Calculated properties

According to DFT (r2SCAN), rhombohedral K₂TiSi₃O₉ (R3) has an energy separation ΔE to the next valence band of 0.03 eV.
At the DFT (r2SCAN) level, triclinic Ag₄SF (P-1) shows an energy separation ΔE to the next valence band of 1.07 eV.
At the r2SCAN+rVV10 level, triclinic C₁₂H₇CuF₅N (P-1) shows an energy separation ΔE to the next valence band of 0.52 eV.
According to r2SCAN+rVV10, Ba8As5Cl (I-4) has an energy separation ΔE to the next valence band of 0.00 eV.
According to r2SCAN+rVV10, KBiMgS3 (P21/m) has an energy separation ΔE to the next valence band of 0.00 eV.
At the DFT (r2SCAN) level, monoclinic La₂MoO₆ (P2₁/c) shows an energy separation ΔE to the next valence band of 0.00 eV.
According to DFT (r2SCAN), monoclinic Ag₄CdSi₂S₇ (Cc) has an energy separation ΔE to the next valence band of 0.19 eV.
At the DFT (r2SCAN) level, orthorhombic CeTh₂N₄ (Pbam) shows an energy separation ΔE to the next valence band of 0.00 eV.
According to r2SCAN+rVV10, orthorhombic Sr₂ZnSb₂ (Cmc2₁) has an energy separation ΔE to the next valence band of 0.01 eV.
According to DFT (r2SCAN), tetragonal Cd₃GeO₅ (P4/nmm) has an energy separation ΔE to the next valence band of 0.00 eV.
According to r2SCAN+rVV10, CsHgGeSe3 (C2/m) has an energy separation ΔE to the next valence band of 0.00 eV.
At the r2SCAN+rVV10 level, VOF3 (P21/c) shows an energy separation ΔE to the next valence band of 0.00 eV.